monoclinic Li₂PbO₃ (space group No. 15)
functional: HSEsol
calculated energy band gap: 2.33 eV

hexagonal Be₂Hf (space group No. 191)
functional: DFT-LDA
calculated energy band gap: 0.00 eV

HfB₂, thin (10-11)-oriented layer, ca. 15 Å thick, outermost hafnium exchanged for titanium
functional: DFT (PBEsol)
calculated energy band gap: 0.00 eV

ZrTa5Mo6 (space group Immm), (001) surface, 20.4 Å film
functional: HSE03
calculated energy band gap: 0.00 eV

FeSc2SiGe (space group Imm2)
functional: r2SCAN meta-GGA
calculated energy band gap: 0.00 eV

Ba4ZrTa2RuO12 (space group R-3m)
functional: HSE06 hybrid DFT
calculated energy band gap: 2.43 eV

cubic AcSCl (space group No. 216), (110)-oriented surface, slab thickness = 17.2 Å
functional: HISS
calculated energy band gap: 4.57 eV

orthorhombic Zr₂AuC (space group No. 63), (100)-oriented surface, slab thickness = 4.9 Å
functional: AM05
calculated energy band gap: 0.00 eV

rhombohedral CaHgBr₂ (space group No. 166), (11-20)-oriented surface, slab thickness = 10.4 Å
functional: HSE06 hybrid DFT
calculated energy band gap: 3.61 eV

monoclinic In₃Ga₂P₂As₃ (space group No. 8), (010)-oriented surface, slab thickness = 4.1 Å
functional: HISS
calculated energy band gap: 2.54 eV

monoclinic AuAsTe (space group No. 8), (010)-oriented surface, slab thickness = 4.0 Å
functional: HSE03+SOC
calculated energy band gap: 0.00 eV

monoclinic In₅AlAsP₃Sb₂ (space group No. 6)
functional: HSE06 hybrid DFT
calculated energy band gap: 0.38 eV